Simulation summary

1. (100) CaMgIn surface [P4/nmm], 4.4 Å slab: HISS (remark: doubtful: it includes the strain energy of another functional's geometry) surface energy 0.7 J/m²
2. (11$\bar{2}$0) InAl$_{3}$P$_{2}$Sb$_{2}$ surface [R3m], 6.3 Å slab: PBEsol+D3 (remark: doubtful: it includes the strain energy of another functional's geometry) surface energy 0.8 J/m²